Relaxed structures from a DFT study of the aqueous equilibrium [Mo(OH)4(H2O)2] + H3PO4 ⇌ [MoO(HPO4)(H2O)4] + H2O; ligand, in any protonation state: phosphate

They can include metastable forms and fragments. Learned potentials proposed many of the starting structures.

A dissolved species (9 H, 1 Mo, 9 O and 1 P atoms, triplet), relaxed in B3LYP-D4 in a continuum of water:
20
pbc="F F F"
Mo -0.69 -0.658 -0.031
O -0.923 1.068 1.084
P 0.117 2.098 1.565
O 1.315 1.275 2.211
O 0.714 2.801 0.256
O -0.366 3.146 2.492
O 0.885 0.502 -1.34
O -1.757 0.006 -1.507
O -0.437 -2.474 -1.204
O 1.016 -0.97 0.917
O -1.956 -1.54 1.082
H 1.398 0.363 1.788
H 0.886 2.15 -0.464
H 0.645 0.587 -2.278
H 1.791 0.15 -1.317
H -2.013 0.943 -1.468
H -0.508 -2.381 -2.17
H 0.368 -2.994 -1.038
H 1.659 -1.604 0.562
H -2.144 -2.469 0.86

A dissolved species (9 H, 1 Mo, 9 O and 1 P atoms, triplet), relaxed in B3LYP-D4 in a continuum of water:
20
pbc="F F F"
Mo 0.892 -0.012 -0.645
O -0.835 0.995 -0.427
P -2.274 0.588 0.056
O -3.306 1.577 -0.368
O -2.025 0.689 1.674
O -2.535 -0.872 -0.279
O 2.5 -0.908 -0.107
O 0.662 0.132 1.61
O -0.22 -1.817 -0.674
O 0.99 -0.002 -2.54
O 1.974 1.864 -0.63
H 1.008 -0.62 2.117
H 0.574 -0.749 -3.006
H -2.728 0.283 2.207
H 0.048 -2.483 -0.018
H 2.449 -1.857 0.098
H -1.215 -1.586 -0.503
H 2.828 1.868 -0.163
H 1.48 2.637 -0.302
H -0.269 0.272 1.901

A dissolved species (7 H, 1 Mo, 8 O and 1 P atoms, triplet), relaxed in B3LYP-D4 in a continuum of water:
17
pbc="F F F"
Mo -0.387 -0.912 0.349
O 2.243 2.057 -1.545
P 1.104 1.953 -0.43
O -0.207 2.474 -0.912
O 1.749 2.806 0.745
O 1.083 0.527 0.114
O -0.05 -0.955 2.231
O 0.558 -2.078 -0.837
O -1.736 0.229 -0.35
O -1.957 -2.401 0.626
H 1.996 1.667 -2.403
H 1.783 3.765 0.583
H -0.608 -1.554 2.757
H 0.139 -2.939 -1.014
H -1.392 1.116 -0.62
H -2.638 -2.431 -0.069
H -1.679 -3.322 0.774

A dissolved species (7 H, 1 Mo, 8 O and 1 P atoms, triplet), relaxed in B3LYP-D4 in a continuum of water:
17
pbc="F F F"
Mo -0.558 -0.203 -0.418
O 1.464 -0.552 -0.212
P 1.95 0.561 -1.218
O 0.545 1.099 -1.644
O 2.882 0.134 -2.285
O 2.69 1.698 -0.365
O -0.937 -1.364 -1.874
O 0.027 0.954 1.455
O -2.079 0.952 -0.278
O -1.451 -1.633 0.954
H 2.156 2.051 0.369
H -1.421 -2.185 -1.675
H 0.682 0.525 2.03
H -0.701 1.242 2.03
H -2.668 0.832 0.488
H -1.221 -1.531 1.894
H -1.357 -2.58 0.748

A dissolved species (9 H, 1 Mo, 9 O and 1 P atoms, singlet), relaxed in B3LYP-D4 in a continuum of water:
20
pbc="F F F"
Mo 1.081 -0.622 0.006
O -0.595 -0.995 1.147
P -2.105 -1.063 0.765
O -2.451 0.549 0.81
O -2.294 -1.518 -0.676
O -2.925 -1.773 1.797
O -0.027 1.485 -0.11
O 2.429 0.598 -1.141
O 1.995 -2.032 0.003
O 1.786 0.248 1.825
O -0.063 -0.973 -1.737
H -3.335 0.767 0.471
H -0.972 1.386 0.151
H -0.031 1.912 -0.98
H 2.91 1.337 -0.731
H 2.201 0.873 -2.045
H 2.289 1.08 1.831
H 1.178 0.274 2.585
H -0.032 -0.352 -2.482
H -1.037 -1.182 -1.489

A dissolved species (7 H, 1 Mo, 8 O and 1 P atoms, singlet), relaxed in B3LYP-D4 in a continuum of water:
17
pbc="F F F"
Mo 0.367 0.245 -0.976
O -1.565 -0.569 -0.907
P -2.222 0.632 -0.154
O -0.964 1.559 -0.03
O -2.495 0.011 1.314
O -3.458 1.242 -0.707
O 1.471 -1.59 -1.24
O 0.563 0.848 -2.531
O 0.324 -0.761 1.239
O 2.181 0.982 -0.095
H -3.105 0.53 1.864
H 1.002 -2.439 -1.273
H 2.297 -1.743 -0.75
H 1.028 -0.456 1.833
H -0.51 -0.619 1.723
H 2.182 1.736 0.517
H 2.905 0.39 0.172

A dissolved species (9 H, 1 Mo, 9 O and 1 P atoms, singlet), relaxed in B3LYP-D4 in a continuum of water:
20
pbc="F F F"
Mo -0.239 -0.587 1.254
O -0.954 -1.116 -0.667
P -1.21 -0.185 -1.848
O -1.859 1.125 -1.528
O -2.047 -1.051 -2.884
O 0.182 0.026 -2.606
O 1.469 0.508 -0.197
O -0.927 1.466 0.945
O -1.512 -1.069 2.254
O 1.034 -2.098 1.004
O 1.168 0.033 2.745
H -1.302 1.608 0.035
H -2.484 -0.541 -3.588
H 0.873 0.284 -1.95
H 1.615 1.451 -0.017
H 2.339 0.086 -0.099
H -0.377 2.23 1.177
H 0.839 -2.612 0.204
H 1.439 0.96 2.847
H 1.952 -0.516 2.919

A dissolved species (5 H, 1 Mo, 7 O and 1 P atoms, singlet), relaxed in B3LYP-D4 in a continuum of water:
14
pbc="F F F"
Mo 0.369 0.21 -0.904
O -1.638 -0.046 -0.433
P -1.522 -1.559 -0.023
O 0.042 -1.686 -0.125
O -1.935 -1.69 1.519
O -2.339 -2.539 -0.775
O 0.194 2.193 -0.221
O 2.209 0.243 0.115
O 0.666 0.213 -2.553
H -1.462 -1.085 2.117
H -0.667 2.615 -0.058
H 0.866 2.664 0.3
H 2.588 1.021 0.56
H 2.63 -0.553 0.481

A dissolved species with 12 outer waters (33 H, 1 Mo, 21 O and 1 P atoms, triplet), relaxed in B3LYP-D4 in a continuum of water:
56
pbc="F F F"
Mo -0.049 -0.171 0.454
O -0.752 1.525 1.459
P 0.048 2.725 1.975
O 1.222 2.166 2.879
O 0.75 3.413 0.709
O -0.736 3.764 2.698
O 1.225 1.269 -0.847
O -1.28 0.141 -1.051
O 0.695 -1.814 -0.699
O 1.587 0.005 1.536
O -1.129 -1.267 1.562
H 1.552 1.289 2.477
H 1.058 2.733 0.048
H 0.847 1.422 -1.727
H 2.177 0.963 -0.991
H -1.932 0.875 -0.931
H -0.042 -2.292 -1.157
H 1.322 -2.495 -0.323
H 2.414 -0.483 1.317
H -1.24 -2.217 1.319
O 0.627 -4.901 1.836
H -0.215 -4.612 1.409
H 0.632 -5.867 1.766
O 3.694 0.444 -1.179
H 3.834 -0.277 -0.517
H 3.815 0.025 -2.045
O -1.639 -3.865 0.69
H -1.734 -3.566 -0.245
H -2.512 -4.19 0.957
O -2.789 4.379 0.796
H -2.164 4.838 0.191
H -2.224 4.17 1.57
O 2.379 -3.631 0.263
H 2.691 -4.242 -0.421
H 1.802 -4.168 0.875
O -1.473 -2.358 -4.45
H -0.76 -2.882 -4.845
H -1.073 -1.47 -4.268
O -0.674 5.405 -0.724
H -0.112 4.732 -0.285
H -0.693 5.14 -1.657
O -3.205 2.084 -0.688
H -3.598 2.416 -1.509
H -3.045 2.891 -0.137
O -1.7 -2.575 -1.72
H -1.848 -1.619 -1.546
H -1.664 -2.653 -2.703
O 3.846 -1.418 0.815
H 4.599 -1.539 1.412
H 3.441 -2.308 0.681
O -0.504 0.082 -3.657
H -0.774 0.096 -2.7
H 0.464 0.058 -3.641
O -2.106 3.182 5.023
H -1.594 3.379 4.205
H -1.46 3.268 5.741

A dissolved species with 12 outer waters (33 H, 1 Mo, 21 O and 1 P atoms, triplet), relaxed in B3LYP-D4 in a continuum of water:
56
pbc="F F F"
Mo -0.18 -0.52 0.282
O -0.947 1.133 1.317
P -0.198 2.406 1.722
O 1.035 1.971 2.617
O 0.421 3.045 0.39
O -1.013 3.445 2.411
O 1.095 0.871 -1.017
O -1.478 -0.164 -1.149
O 0.692 -2.146 -0.783
O 1.417 -0.298 1.431
O -1.192 -1.728 1.365
H 1.378 1.077 2.284
H 0.767 2.348 -0.237
H 0.804 0.823 -1.967
H 2.067 0.622 -1.001
H -2.189 0.496 -0.94
H 0.545 -2.219 -1.767
H 1.663 -2.316 -0.614
H 2.262 -0.699 1.179
H -1.396 -2.6 0.931
O 3.102 -3.135 2.368
H 2.172 -3.014 2.69
H 3.636 -2.539 2.915
O 0.136 -2.361 -3.395
H -0.82 -2.533 -3.215
H 0.472 -3.145 -3.853
O -3.127 3.967 0.599
H -2.546 4.385 -0.076
H -2.51 3.806 1.345
O -1.972 -3.978 0.011
H -2.142 -3.524 -0.849
H -1.241 -4.587 -0.169
O 0.538 -2.822 3.299
H -0.08 -2.417 2.649
H 0.12 -3.659 3.553
O -3.554 1.53 -0.609
H -4.067 1.741 -1.403
H -3.398 2.402 -0.164
O -0.118 0.483 -3.404
H -0.805 0.286 -2.721
H 0.16 -0.414 -3.676
O 3.261 -2.526 -0.238
H 3.716 -3.24 -0.709
H 3.262 -2.778 0.728
O 3.641 0.124 -0.943
H 3.616 -0.84 -0.733
H 4.088 0.19 -1.8
O -1.114 4.888 -1.118
H -0.52 4.261 -0.654
H -1.177 4.545 -2.023
O -2.339 -2.457 -2.271
H -2.134 -1.568 -1.872
H -3.209 -2.375 -2.689
O 0.013 5.155 4.314
H -0.352 4.557 3.621
H -0.263 6.042 4.041

A dissolved species with 12 outer waters (33 H, 1 Mo, 21 O and 1 P atoms, singlet), relaxed in B3LYP-D4 in a continuum of water:
56
pbc="F F F"
Mo 2.138 -0.279 -1.329
O 0.522 -1.256 -0.421
P -0.983 -1.311 -0.798
O -1.482 0.121 -0.212
O -1.178 -1.293 -2.309
O -1.719 -2.414 -0.082
O 0.599 1.625 -1.252
O 3.29 1.37 -2.092
O 3.262 -1.511 -1.517
O 2.53 0.443 0.632
O 1.11 -0.422 -3.188
H -2.45 0.327 -0.372
H -0.285 1.295 -0.982
H 0.815 2.311 -0.577
H 3.525 2.052 -1.416
H 2.86 1.834 -2.846
H 3.014 1.306 0.648
H 1.709 0.551 1.201
H 1.102 0.408 -3.715
H 0.163 -0.73 -3.038
O -3.816 -1.034 -2.906
H -3.927 -0.585 -3.758
H -2.836 -1.148 -2.793
O -2.627 -1.981 2.442
H -3.35 -1.325 2.314
H -2.289 -2.151 1.526
O 3.608 2.87 0.147
H 4.343 3.338 0.571
H 2.776 3.31 0.439
O 1.277 -2.566 1.907
H 1.032 -2.079 1.085
H 0.75 -2.123 2.609
O 3.879 -1.645 2.132
H 2.995 -2.081 2.129
H 3.693 -0.834 1.625
O -4.051 0.538 -0.722
H -4.095 -0.003 -1.558
H -4.283 1.443 -0.978
O 1.368 2.221 -3.832
H 0.848 2.334 -3.008
H 1.105 2.928 -4.439
O -4.699 -0.199 1.888
H -4.657 0.628 2.392
H -4.529 0.067 0.956
O 0.253 0.913 1.94
H -0.41 0.683 1.255
H 0.068 0.283 2.676
O 1.032 3.359 0.859
H 0.442 4.119 0.974
H 0.717 2.666 1.48
O -0.386 -1.135 3.63
H -0.447 -1.185 4.595
H -1.272 -1.426 3.272
O -0.4 -4.622 0.935
H -0.934 -3.924 0.491
H 0.28 -4.081 1.39

A dissolved species with 12 outer waters (33 H, 1 Mo, 21 O and 1 P atoms, singlet), relaxed in B3LYP-D4 in a continuum of water:
56
pbc="F F F"
Mo 1.14 -0.317 -0.187
O -0.624 -0.984 0.668
P -2.054 -1.163 0.102
O -2.578 0.373 0.092
O -2.037 -1.676 -1.332
O -2.923 -1.959 1.053
O -0.262 1.586 -0.613
O 2.424 1.119 -1.068
O 2.258 -1.59 -0.06
O 1.394 0.649 1.625
O 0.34 -0.853 -2.105
H -3.46 0.514 -0.358
H -1.176 1.364 -0.315
H -0.352 1.705 -1.59
H 2.941 1.7 -0.468
H 2.915 0.923 -1.919
H 2.013 1.413 1.705
H 0.913 0.414 2.485
H 0.208 -0.105 -2.733
H -0.57 -1.254 -1.973
O 3.575 0.345 -3.294
H 4.452 0.712 -3.486
H 3.734 -0.599 -3.036
O -5.543 -1.685 0.31
H -4.614 -1.86 0.61
H -5.791 -2.462 -0.214
O 3.015 2.717 1.065
H 2.276 3.35 0.87
H 3.707 3.219 1.52
O -4.962 0.57 -1.098
H -5.524 1.302 -0.804
H -5.314 -0.243 -0.647
O -3.035 0.055 -3.197
H -2.679 -0.626 -2.572
H -3.776 0.436 -2.688
O 0.22 -0.091 3.821
H 0.78 -0.872 4.053
H -0.691 -0.451 3.697
O 3.774 -1.934 2.294
H 3.281 -1.809 1.455
H 4.255 -1.102 2.422
O -0.659 1.374 -3.298
H -0.528 1.934 -4.077
H -1.584 1.012 -3.35
O -2.336 -1.17 3.607
H -2.587 -1.462 2.693
H -3.02 -0.533 3.863
O 1.879 -2.232 4.273
H 2.343 -2.226 5.123
H 2.587 -2.126 3.591
O 0.707 3.973 0.434
H 0.314 3.156 0.044
H 0.726 4.615 -0.292
O 3.842 -2.196 -2.326
H 3.291 -2.083 -1.523
H 3.377 -2.864 -2.854
